Calculated properties

| Formula | Space group | System | Method | Remark | Result | lab value |
|---|---|---|---|---|---|---|
| D019 ZrNi3 | P6_3/mmc | neutral point defect V_Ni, in the nickel-rich limit, using a cell of 24 atoms | MACE-MPA-0 (machine-learned potential) | - | energy of formation 1.45 eV | - |
| orthorhombic In2GaNAs2 | Imm2 | (100) facet, film thickness 3.9 Å | r²SCAN | doubtful: it includes the strain energy of another functional's geometry | surface formation energy 0.37 J/m² | - |
| monoclinic GeSiN2O | P2_1 | (100) facet, film thickness 4.8 Å | GGA-PBE | - | IP 7.05 eV | - |
| IrPtSi2 | Pmn21 | - | PET-MAD-S 1.6 (machine-learned potential) | - | K_0 180 GPa | - |
| 4H-Ge | P63/mmc | As substituting for Ge (site 2 of 2), 1 in 32 | GGA-PBE | - | lattice parameter a 4.094 Å; unit-cell edge length c 13.32 Å; average distance from the dopant site to its 4 nearest neighbors 2.559 Å; atomic volume change ΔΩ/Ω_0 0.761 % | - |
| A-type Y2O3 | - | - | GGA-PBE | - | E_f -3.51 eV/atom | Y2O3 (Ia-3): formation enthalpy -1906.7 kJ/mol |
| monoclinic GeSi2 | C2/c | - | HSE06@PBE | - | computed electronic band gap 0.95 eV | - |
| PdNi2 | P-3m1 | (11-20) surface, 6.5 Å film | MEAM (force field) | - | surface formation energy 1.72 J/m² | - |